DFT results

compound, symmetry, case, method, remark, electron effective mass [m_e]
Ca3Y3P3Te2S, Cm, -, r2SCAN, doubtful, 0.33
YScInN3, "Pmmn, no. 59", -, HISS, -, 0.41
Zr2Pt2AlBi, I-42d, -, r2SCAN+SOC, -, 1.58
Ca2SCl2, P-3m1, -, r2SCAN+D3(BJ), -, 0.66
CsZnAs, P-6m2, -, PBEsol+D3, doubtful: the gap is so narrow that the bands may be inverted, 0.04
GeSbTe, "Pnna, no. 52", "two-dimensional crystal, 1-layer-thick film", r2SCAN, -, 1.37
Cu2Ga4P2Se3S, C2, -, PBEsol, doubtful: the gap is so narrow that the bands may be inverted, 0.06
PoBiBr, P3m1, "sheet, 2 layers", MS0, -, 0.22